DFT results

According to LAK on r²SCAN geometries, a Ga atom (bonded to 4 O at 1.82 to 1.88 Å) in amorphous InGaZnO4 of low density (5.53 g/cm³) (defect-free, quenched sample 3) (remark: such values missed their lab check; a learned potential made the glass) has a ⁷¹Ga quadrupole coupling constant (C_Q) of -11.2 MHz.
At the ωB97M-V//r²SCAN+rVV10 with a CCSD(T) cluster correction level, the ligand transfer F* + SiCl4 → Cl* + SiFCl3, which hands Cl to a top Si atom (originally bonded to 3 O and 1 F) on amorphous SiO2 with 4.1×10¹⁴ F atoms/cm² (1.45 nm² cell) (remark: not checked against measurements; one patch of a glass that a learned potential made) shows an initial-state adsorption energy E_ads (negative values indicate binding) of -0.55 eV, an energy change of reaction, separated reactants to products after desorption of 0.05 eV, a reaction energy to the adsorbed products, referenced to the separated reactants, excluding desorption of -0.17 eV and an energy change on desorption of the gaseous product of 0.21 eV.